When a single Na interstitial in borosilicate glass containing four B per 15 Si atoms (charge state +1, ground-state site in each structural model, averaged over models) is calculated with DFT-r2SCAN (remark: this method missed its lab check; the glass is a bond-switching model), the nearest-neighbour distance from Na is 2.46 Å.
We ran DFT-r2SCAN on an excess Na atom in non-crystalline ZrSiO4 (charge state +1, ground-state site in each structural model, averaged over models) (remark: this method missed its lab check; a learned potential made the glass) and found that its nearest-neighbour distance from Na is 2.25 Å.
We ran DFT-r2SCAN on an extra Na atom in OSG (SiCOH) in which one quarter of the bridges are CH2 (charge state 0, ground-state site in each structural model, averaged over models) (remark: this method missed its lab check; the glass is a bond-switching model; charge or spin leaves the guest in some cells) and found that its nearest-neighbour distance from Na is 2.47 Å.
When an extra Na atom in hydrogenated amorphous carbon (a-C:H) with 36% H (charge +1, mean over cells' lowest sites) is calculated with DFT-r2SCAN (remark: this method missed its lab check; the glass is a bond-switching model), the nearest-neighbour distance from Na is 2.25 Å.
We ran DFT-r2SCAN on a single Na atom inserted into an organosilicate glass network (SiCOH) with a 2:3 ratio of methyl groups to Si atoms (charge state 0, ground-state site in each structural model, averaged over models) (remark: this method missed its lab check; the glass is a bond-switching model; charge or spin leaves the guest in some cells) and found that its nearest-neighbour distance from Na is 2.48 Å.
We ran DFT-r2SCAN on an excess Na atom in non-crystalline Zn2SiO4 (charge state +1, ground-state site in each structural model, averaged over models) (remark: this method missed its lab check; a learned potential made the glass) and found that its nearest-neighbour distance from Na is 2.23 Å.
When an extra Na atom in amorphous SiOₓ with x = 1.75 (charge +1, mean over cells' lowest sites) is calculated with DFT-r2SCAN (remark: this method missed its lab check; the glass is a bond-switching model), the nearest-neighbour distance from Na is 2.35 Å.
When Na_i at the Si-terminated core of the 30° Shockley partial of a basal-plane dislocation in silicon carbide (SiC) (P63mc) (4H polytype, Burgers vector 1/3⟨1-100⟩, line along ⟨11-20⟩, glide plane (0001), core structure: glide set, with its core atoms paired along the line, one defect per 12.3 Å of line) is calculated with DFT-r2SCAN, the shortest interatomic distance to Na at the core in charge state +1 is 2.13 Å, the Löwdin atomic charge of Na at the dislocation core (defect charge state +1) is 0.81 e, the distance from the dislocation core center to the most stable site, q = +1 is 0.7 Å and the excess Voronoi cell volume in the defect-free core at its preferred segregation site (charge state +1) is 7.5 %.
We ran DFT-r2SCAN on an extra Na atom in fluorosilicate glass (SiOF) with 7% F (charge state +1, ground-state site in each structural model, averaged over models) (remark: this method missed its lab check; the glass is a bond-switching model) and found that its nearest-neighbour distance from Na is 2.24 Å.
When an excess Na atom in non-crystalline Nb2O5 (charge state +1, ground-state site in each structural model, averaged over models) is calculated with DFT-r2SCAN (remark: this method missed its lab check; a learned potential made the glass), the nearest-neighbour distance from Na is 2.26 Å.
We ran DFT-r2SCAN on a single Na atom inserted into an amorphous SiCN:H network with 21 at.% H (charge state +1, ground-state site in each structural model, averaged over models) (remark: this method missed its lab check; the glass is a bond-switching model; the guest binds to a flaw of the glass in some cells) and found that its nearest-neighbour distance from Na is 2.41 Å.
We ran DFT-r2SCAN on an isolated Na atom dissolved interstitially in an amorphous Si-rich SiN:H dielectric (H atomic fraction 13%) (charge state +1, ground-state site in each structural model, averaged over models) (remark: this method missed its lab check; the glass is a bond-switching model) and found that its nearest-neighbour distance from Na is 2.22 Å.